Relaxed structures from a DFT study of Ga on In's site at the In core of the 30° Shockley partial in InP (F-43m)

They can include metastable forms and reference structures, such as a clean host or a free molecule. Learned potentials proposed many of the starting structures, and made any amorphous part.

The defect in the dipole's cell (GaIn287P288, charge -2), relaxed in r2SCAN:
576
Lattice="22.3452 -20.4671 0.9988 21.172 20.4671 -0.9253 0 0 16.707" pbc="T T T"
P 13.009 9.793 -0.404
In 27.557 7.233 -0.255
P 27.526 9.787 -0.252
In 15.435 10.635 -0.272
In 29.926 10.659 -0.331
P 17.897 6.386 -0.228
P 25.153 6.378 -0.193
In 20.314 7.228 -0.191
P 20.291 9.785 -0.204
In 22.705 10.637 -0.2
P 15.466 13.199 -0.243
P 22.713 13.193 -0.157
In 17.892 14.045 -0.165
In 25.124 14.055 -0.195
In 25.24 3.824 -0.126
P 17.96 16.602 -0.068
P 25.161 16.606 -0.106
In 22.943 0.417 0.023
In 20.388 17.469 -0.042
P 13.346 -0.432 0.071
In 27.995 -2.981 0.232
In 13.468 -2.979 0.25
P 30.529 -7.232 0.393
In 11.146 -6.407 0.443
P 11.105 -3.877 0.425
P 32.97 -3.739 0.37
In 32.947 -6.321 0.486
P 8.747 -7.268 0.628
In 6.395 -2.969 0.754
In 35.404 -2.913 0.857
P 6.517 -0.421 0.949
In 4.159 0.438 0.977
P 42.934 -0.44 1.131
In 40.549 0.427 1.188
P 35.597 -0.374 1.289
P 4.422 2.992 1.26
In 6.89 3.789 1.345
P 6.932 6.366 1.442
In 35.883 3.892 1.551
P 35.968 6.438 1.561
In 9.367 7.194 1.619
P 11.882 2.92 1.741
In 31.162 7.265 1.725
P 31.139 9.815 1.742
In 11.795 10.672 1.666
P 9.793 -0.563 1.775
P 33.448 3.194 1.819
In 14.281 3.813 1.846
P 14.245 6.38 1.765
P 28.766 6.395 1.827
In 16.665 7.226 1.85
P 16.657 9.788 1.825
In 26.316 10.636 1.842
In 28.867 3.839 1.902
P 21.527 6.376 1.904
In 23.938 7.226 1.894
P 23.907 9.781 1.886
In 19.077 10.636 1.882
P 19.098 13.195 1.924
P 26.309 13.186 1.883
In 21.516 14.052 1.94
P 31.263 -0.446 1.972
P 19.183 2.976 1.951
P 26.463 2.977 1.967
In 21.596 3.819 1.967
P 21.577 16.609 2.038
In 23.998 17.48 2.005
P 16.897 -0.422 2.133
P 24.186 -0.439 2.106
In 19.304 0.421 2.108
In 26.585 0.422 2.071
In 12.062 0.368 2.152
P 19.521 -17.48 2.306
In 21.934 -16.621 2.263
P 22.007 -14.061 2.344
P 19.584 -7.237 2.349
In 21.995 -6.391 2.337
P 21.931 -3.836 2.255
In 17.061 -2.974 2.273
In 24.344 -2.991 2.267
In 33.491 0.692 2.34
In 17.198 -13.19 2.401
In 24.427 -13.214 2.355
P 24.448 -10.652 2.377
P 17.201 -10.638 2.421
In 19.609 -9.792 2.376
In 26.872 -9.815 2.425
P 26.86 -7.252 2.386
In 14.73 -6.376 2.425
P 14.664 -3.823 2.361
P 29.233 -3.836 2.354
In 31.65 -2.943 2.394
In 12.361 -9.774 2.546
In 29.28 -6.396 2.461
In 9.915 -2.945 2.526
P 31.729 -10.689 2.566
P 12.326 -7.219 2.556
P 34.162 -7.215 2.602
In 7.54 -6.419 2.727
In 36.595 -6.39 2.831
P 7.553 -3.886 2.812
P 36.651 -3.827 2.925
In 39.103 -3.007 3.027
P 3.005 -0.427 3.096
In 7.881 0.398 3.055
In 0.612 0.431 3.166
P 39.352 -0.457 3.255
In 36.964 0.378 3.361
P 8.108 2.947 3.464
P 37.095 2.96 3.575
P 10.584 6.314 3.739
In 34.741 7.246 3.657
In 10.57 3.721 3.758
Ga 32.377 3.992 3.811
P 32.341 6.362 3.793
In 12.998 7.21 3.834
P 13.007 9.789 3.775
In 29.93 10.66 3.835
In 27.558 7.242 3.917
P 27.526 9.795 3.922
In 15.431 10.64 3.903
P 15.457 13.206 3.93
P 15.527 2.969 3.968
P 30.174 3.034 3.952
In 17.947 3.815 4.024
In 25.226 3.824 4.035
P 17.889 6.376 3.951
P 25.154 6.38 3.979
In 20.307 7.222 3.986
P 20.288 9.781 3.972
In 22.703 10.636 3.978
P 22.716 13.194 4.021
In 17.885 14.046 4.015
In 25.128 14.055 3.986
In 30.155 0.436 4.101
P 22.824 2.97 4.06
P 17.948 16.604 4.12
P 25.177 16.612 4.081
In 20.374 17.47 4.135
P 20.568 -0.437 4.179
P 27.765 -0.424 4.192
In 15.646 0.416 4.214
In 22.964 0.416 4.175
P 23.133 -17.474 4.348
P 18.302 -3.841 4.349
In 20.704 -2.99 4.329
P 13.226 -0.43 4.338
In 18.315 -16.627 4.402
In 25.564 -16.624 4.351
P 25.634 -14.061 4.446
In 20.801 -13.209 4.436
P 23.216 -7.24 4.431
In 18.362 -6.395 4.432
P 25.579 -3.838 4.372
In 27.997 -2.974 4.416
P 18.391 -14.064 4.474
In 28.066 -13.224 4.516
P 28.094 -10.655 4.527
P 20.818 -10.648 4.46
In 15.981 -9.806 4.513
In 23.233 -9.8 4.461
P 15.959 -7.253 4.489
In 25.636 -6.398 4.463
P 32.984 -3.725 4.543
In 13.454 -2.976 4.457
P 13.577 -10.669 4.595
In 30.521 -9.802 4.634
P 30.533 -7.224 4.57
In 11.115 -6.349 4.657
In 32.951 -6.311 4.661
P 11.048 -3.78 4.68
P 8.736 -7.261 4.805
In 6.425 -3.004 4.938
In 35.445 -2.956 5.025
P 6.656 -0.446 5.144
In 33.577 0.686 5.127
In 4.25 0.429 5.186
P 42.893 -0.437 5.301
In 40.5 0.429 5.378
P 4.431 2.988 5.443
P 35.811 -0.452 5.493
In 6.876 3.825 5.528
P 6.927 6.389 5.621
P 33.492 3.177 5.737
In 35.916 3.901 5.654
P 35.976 6.446 5.727
In 9.365 7.201 5.798
In 11.794 10.673 5.842
P 11.833 2.881 5.933
P 14.228 6.355 5.946
In 31.155 7.262 5.88
P 31.137 9.808 5.902
In 14.263 3.783 6.03
In 28.856 3.838 6.006
P 28.76 6.392 5.998
In 16.653 7.213 6.026
P 16.648 9.778 5.998
In 26.315 10.628 6.02
P 19.198 2.976 6.122
P 26.453 2.976 6.116
In 21.608 3.822 6.141
P 21.531 6.377 6.078
In 23.942 7.225 6.067
P 23.906 9.779 6.063
In 19.071 10.627 6.058
P 19.095 13.186 6.098
P 26.303 13.179 6.068
In 21.512 14.047 6.116
P 31.472 -0.369 6.186
P 21.57 16.605 6.209
In 23.986 17.479 6.183
P 16.98 -0.439 6.253
P 24.16 -0.443 6.283
In 19.366 0.423 6.253
In 26.548 0.422 6.261
In 21.924 -16.62 6.442
P 21.929 -3.838 6.429
In 17.097 -2.991 6.434
In 24.34 -2.994 6.442
P 19.507 -17.478 6.483
P 22.003 -14.059 6.521
In 24.423 -13.208 6.532
In 19.61 -9.791 6.549
P 19.583 -7.237 6.522
In 21.993 -6.393 6.511
P 14.712 -3.865 6.503
P 29.261 -3.81 6.529
In 12.092 0.379 6.531
In 17.205 -13.186 6.57
P 17.202 -10.635 6.595
P 24.449 -10.646 6.554
In 26.874 -9.806 6.607
P 26.869 -7.24 6.565
In 14.756 -6.415 6.585
In 29.291 -6.376 6.637
In 31.682 -2.897 6.57
P 31.728 -10.686 6.743
In 12.377 -9.834 6.69
P 12.363 -7.292 6.675
P 34.159 -7.217 6.778
In 7.537 -6.445 6.918
In 9.932 -3.102 6.909
In 36.593 -6.397 7.018
P 7.528 -3.904 7.028
P 36.64 -3.838 7.127
In 39.081 -2.991 7.211
P 2.987 -0.427 7.245
In 0.6 0.434 7.311
In 7.66 0.424 7.351
P 39.295 -0.437 7.46
In 36.907 0.459 7.609
P 8.085 2.955 7.635
P 37.061 3.016 7.747
P 9.937 -0.638 7.769
In 34.767 7.266 7.833
In 32.365 3.905 7.913
P 10.575 6.312 7.917
In 10.563 3.722 7.965
P 32.355 6.454 7.961
In 12.993 7.207 8.014
P 13.004 9.786 7.95
In 29.923 10.631 8.007
P 15.56 2.972 8.137
P 30.002 3.001 8.124
P 17.897 6.388 8.125
In 27.556 7.223 8.097
P 20.287 9.784 8.15
P 27.521 9.775 8.098
In 15.431 10.629 8.08
P 15.461 13.193 8.106
In 30.174 0.455 8.213
P 22.834 2.971 8.235
In 17.97 3.832 8.194
In 25.242 3.822 8.205
P 25.151 6.376 8.156
In 20.315 7.228 8.161
In 22.702 10.634 8.156
P 22.704 13.189 8.201
In 17.886 14.041 8.187
In 25.115 14.045 8.169
P 27.781 -0.435 8.34
P 17.951 16.599 8.283
P 25.139 16.596 8.262
In 20.375 17.469 8.309
P 20.566 -0.432 8.366
In 15.859 0.432 8.357
In 22.962 0.417 8.362
P 23.128 -17.474 8.523
In 25.559 -16.622 8.533
P 18.312 -3.838 8.53
P 25.575 -3.841 8.548
In 20.712 -2.985 8.507
P 13.527 -0.493 8.451
In 18.303 -16.616 8.578
P 25.63 -14.06 8.621
In 20.797 -13.206 8.614
P 20.814 -10.646 8.637
In 23.231 -9.8 8.639
P 23.213 -7.241 8.608
In 18.37 -6.392 8.611
In 25.633 -6.4 8.639
In 13.549 -3.048 8.618
In 27.994 -2.98 8.586
P 18.386 -14.056 8.652
In 28.064 -13.232 8.709
P 28.091 -10.661 8.709
In 15.991 -9.801 8.693
P 15.969 -7.25 8.672
P 30.527 -7.228 8.747
P 32.973 -3.739 8.722
P 13.587 -10.654 8.777
In 30.517 -9.805 8.812
In 11.185 -6.573 8.815
In 32.947 -6.321 8.838
P 11.23 -4.064 8.832
P 8.746 -7.295 8.981
In 6.366 -2.993 9.137
In 35.413 -2.925 9.207
P 6.434 -0.445 9.384
In 4.092 0.447 9.399
P 42.916 -0.439 9.464
In 40.535 0.43 9.527
P 35.612 -0.393 9.641
P 4.407 2.994 9.631
In 6.877 3.786 9.736
P 6.926 6.36 9.809
In 35.915 3.888 9.877
P 35.967 6.437 9.916
P 9.996 -0.659 10.023
P 33.509 3.129 10.022
In 9.361 7.193 9.983
In 11.792 10.668 10.02
P 11.899 2.905 10.087
P 14.247 6.377 10.118
In 31.149 7.282 10.058
P 31.136 9.822 10.086
In 14.305 3.812 10.2
In 28.831 3.827 10.238
P 28.764 6.384 10.182
In 16.668 7.226 10.205
In 23.945 7.228 10.245
P 16.653 9.787 10.179
P 23.913 9.783 10.239
In 19.074 10.633 10.238
In 26.323 10.636 10.195
P 26.319 13.187 10.238
P 31.261 -0.455 10.333
P 19.204 2.981 10.298
P 26.433 2.969 10.308
In 21.613 3.827 10.313
P 21.535 6.382 10.255
P 19.089 13.191 10.279
In 21.506 14.046 10.298
In 26.575 0.415 10.423
P 21.551 16.601 10.393
In 23.965 17.472 10.37
P 17.009 -0.433 10.478
P 24.176 -0.442 10.46
In 12.273 0.38 10.478
In 19.387 0.43 10.457
In 21.918 -16.618 10.617
P 21.929 -3.836 10.609
In 17.12 -2.986 10.623
In 24.341 -2.994 10.62
P 19.502 -17.476 10.654
P 21.998 -14.058 10.697
In 24.419 -13.213 10.711
P 24.442 -10.651 10.732
In 19.608 -9.792 10.729
P 26.855 -7.254 10.743
P 19.583 -7.236 10.704
In 21.993 -6.392 10.69
P 14.742 -3.869 10.713
P 29.229 -3.841 10.709
In 31.649 -2.953 10.748
In 33.502 0.669 10.688
In 17.198 -13.191 10.754
P 17.2 -10.637 10.778
In 26.867 -9.817 10.789
In 14.768 -6.418 10.774
In 29.276 -6.399 10.816
P 31.725 -10.692 10.92
In 12.391 -9.857 10.897
P 12.39 -7.326 10.908
In 9.999 -3.121 10.853
P 34.159 -7.22 10.955
In 7.554 -6.421 11.087
In 36.594 -6.399 11.185
P 7.575 -3.877 11.174
P 36.651 -3.839 11.279
In 39.098 -3.008 11.381
In 7.891 0.323 11.424
P 2.904 -0.437 11.46
In 0.538 0.44 11.519
P 39.354 -0.458 11.604
In 36.967 0.374 11.715
P 8.159 2.885 11.799
P 37.082 2.959 11.933
In 34.775 7.275 12.024
In 10.612 3.705 12.136
P 10.589 6.302 12.085
P 13.006 9.788 12.127
In 32.38 3.982 12.163
P 32.347 6.51 12.152
In 13 7.21 12.189
In 29.929 10.661 12.188
P 15.558 2.978 12.317
P 30.035 2.965 12.315
P 17.901 6.385 12.303
P 25.155 6.38 12.333
In 20.317 7.227 12.34
In 27.559 7.239 12.272
P 20.293 9.784 12.326
P 27.528 9.791 12.276
In 15.43 10.639 12.258
In 22.708 10.636 12.332
P 15.453 13.204 12.287
In 25.128 14.054 12.34
P 22.821 2.972 12.416
In 17.971 3.827 12.373
In 25.222 3.824 12.39
P 22.716 13.191 12.373
In 17.88 14.044 12.37
P 25.172 16.604 12.423
P 27.729 -0.454 12.549
In 15.761 0.426 12.531
In 22.973 0.419 12.541
In 30.118 0.386 12.459
P 17.937 16.602 12.477
In 20.361 17.469 12.494
P 13.392 -0.451 12.611
P 20.58 -0.432 12.56
P 23.111 -17.47 12.704
In 25.548 -16.619 12.722
P 18.318 -3.835 12.724
P 25.562 -3.849 12.73
In 20.716 -2.984 12.693
In 18.303 -16.627 12.76
P 18.384 -14.063 12.832
P 25.626 -14.058 12.802
In 20.793 -13.208 12.792
P 20.81 -10.647 12.818
In 23.226 -9.802 12.817
P 23.206 -7.243 12.788
In 18.374 -6.388 12.795
In 25.626 -6.406 12.819
In 13.504 -3.005 12.776
In 27.98 -2.996 12.772
In 28.066 -13.243 12.893
P 28.093 -10.67 12.886
In 15.998 -9.792 12.878
P 15.974 -7.243 12.866
P 30.53 -7.23 12.923
P 32.984 -3.732 12.897
P 13.6 -10.652 12.981
In 30.518 -9.808 12.99
In 11.165 -6.443 12.974
In 32.949 -6.318 13.015
P 11.145 -3.912 12.967
P 8.752 -7.265 13.157
In 6.406 -2.961 13.294
In 35.45 -2.97 13.38
P 6.551 -0.424 13.491
In 4.184 0.421 13.516
In 33.586 0.664 13.49
P 42.862 -0.438 13.668
In 40.477 0.429 13.74
P 35.826 -0.471 13.846
P 4.431 2.979 13.792
In 6.913 3.733 13.893
In 35.941 3.897 14.042
P 6.94 6.325 13.973
P 35.976 6.445 14.099
In 9.366 7.183 14.149
P 9.802 -0.586 14.181
P 33.553 3.108 14.245
In 11.791 10.668 14.195
P 11.891 2.905 14.276
P 14.247 6.376 14.295
In 31.144 7.303 14.258
P 31.133 9.842 14.27
In 14.29 3.807 14.379
In 28.82 3.836 14.383
P 21.535 6.38 14.434
P 28.761 6.394 14.355
In 16.666 7.226 14.379
In 23.946 7.227 14.423
P 16.656 9.788 14.353
P 23.914 9.782 14.417
In 19.077 10.632 14.412
In 26.323 10.639 14.374
P 26.318 13.188 14.415
P 31.465 -0.384 14.533
P 19.2 2.981 14.482
P 26.424 2.972 14.484
In 21.611 3.823 14.501
P 19.097 13.19 14.451
In 21.514 14.048 14.468
In 23.987 17.477 14.527
P 16.964 -0.425 14.641
In 19.354 0.428 14.629
In 26.537 0.417 14.623
P 21.57 16.604 14.56
P 24.149 -0.445 14.653
In 12.065 0.345 14.671
P 19.49 -17.478 14.844
In 21.908 -16.618 14.801
P 21.923 -3.837 14.797
In 17.089 -2.978 14.798
In 24.335 -2.996 14.803
P 21.996 -14.058 14.875
In 17.205 -13.184 14.933
In 24.417 -13.208 14.889
P 24.445 -10.646 14.908
In 19.609 -9.789 14.911
P 19.58 -7.234 14.89
P 26.866 -7.245 14.918
In 14.751 -6.387 14.949
In 21.99 -6.392 14.873
P 14.701 -3.838 14.881
P 29.256 -3.819 14.882
In 31.677 -2.908 14.923
P 17.202 -10.632 14.963
In 26.872 -9.81 14.961
In 29.289 -6.384 14.991
P 31.727 -10.699 15.094
In 12.378 -9.807 15.069
P 12.361 -7.267 15.065
P 34.157 -7.22 15.132
In 9.938 -2.948 15.052
In 7.55 -6.409 15.264
In 36.59 -6.399 15.376
P 7.562 -3.875 15.352
P 36.637 -3.84 15.491
In 39.078 -2.992 15.571
P 2.955 -0.431 15.591
In 7.984 0.314 15.679
In 0.582 0.436 15.67
P 39.293 -0.439 15.831
In 36.905 0.459 15.967
P 8.146 2.9 16.006
P 37.065 3.014 16.141
In 34.762 7.288 16.199
In 10.591 3.724 16.303
P 10.589 6.317 16.264
P 32.355 6.461 16.319
In 32.366 3.911 16.356
In 13.001 7.216 16.363
P 15.547 2.979 16.495
P 30.001 3.002 16.482
In 30.173 0.455 16.56
P 22.83 2.972 16.602
In 17.957 3.827 16.55
P 20.542 -0.429 16.744
P 27.782 -0.436 16.693
In 15.719 0.424 16.703
P 23.13 -17.472 16.87
In 25.565 -16.622 16.875
P 18.291 -3.827 16.902
P 25.577 -3.842 16.903
In 20.695 -2.983 16.872
In 18.305 -16.618 16.953
P 18.389 -14.058 17.011
P 25.634 -14.06 16.97
In 20.799 -13.207 16.972
In 28.074 -13.245 17.043
P 20.817 -10.647 16.994
In 23.232 -9.801 16.994
P 15.952 -7.228 17.043
P 23.215 -7.242 16.964
In 18.358 -6.382 16.974
In 25.634 -6.4 16.992
P 28.095 -10.671 17.055
In 15.984 -9.781 17.054
P 13.579 -10.627 17.157
In 30.52 -9.81 17.162
